RuB<sub>2</sub>(100) surface (Pmmn, No. 59), 8.6 Å thick
functional: DFT (r2SCAN)
surface energy: 2.69 J/m²

bcc Fe(110) surface, 17.7 Å thick
functional: SevenNet-l3i5 (machine-learned potential)
surface energy: 1.51 J/m²
lab value: Fe (bcc, Im-3m): mean surface energy 2.1 J/m²

Cu3SbSe4 (I-42m), (100) surface, 8.6 Å film
functional: DFT (PBE)
surface energy: 0.49 J/m²

B<sub>3</sub>As<sub>2</sub>Sb(100) surface (Imm2, No. 44), 3.5 Å thick
functional: DFT (LDA)
surface energy: 1.26 J/m²

BaSe<sub>2</sub>(010) surface (C2/c, No. 15), 4.8 Å thick
functional: SevenNet-0 (machine-learned potential)
remark: doubtful
surface energy: 0.36 J/m²

Ga<sub>2</sub>AlPSb<sub>2</sub>(11-20) surface (P3m1, No. 156), 4.2 Å thick
functional: DFT (PBEsol)
surface energy: 0.47 J/m²

B1 ScN(001) surface, 6.8 Å thick
functional: DFT (PBE)
surface energy: 1.19 J/m²

Ni<sub>2</sub>AlAs(010) surface (Pmc2<sub>1</sub>, No. 26), 11.1 Å thick
functional: DFT (PBEsol)
surface energy: 1.33 J/m²